Calculations on Bi4Mg2PbSi (space group #82) with rVV10 (remark: doubtful: it includes the strain energy of another functional's geometry) yield a ΔH_f of 0.15 eV atom⁻¹.